DFT results

- ordered GeS0.2Te0.8 (space group Cm, monoclinic): LDA computed min. direct gap 0.409 eV
- (110) anatase titanium(IV) oxide surface, d_slab = 6.7 Å: LAK (remark: doubtful: it includes the strain energy of another functional's geometry) surface energy γ 1.67 J/m2 [measured: TiO2 (anatase, I41/amd): mean surface energy 0.74 J/m² (anhydrous surface)]
- BiSbTe3, sheet: HSE06@PBE computed band gap Eg 1.19 eV
- (001) ullmannite-type NiSbSe surface, d_slab = 9.0 Å: WC density of states N(E) averaged over approximately EF ± 0.2 eV 0.448 states/eV per atom